DFT results

Formula	Space group	Functional	Reflectance at a wavelength of 450 nm [%]	Reflectance at a wavelength of 550 nm [%]	Reflectance at a wavelength of 633 nm [%]	Reflectance at a wavelength of 650 nm [%]
tetragonal InNb2Ni2	P4_2/mnm	r2SCAN	55	57	59	59
tetragonal Cu5GeIn	P4/mmm	r2SCAN	52	58	73	76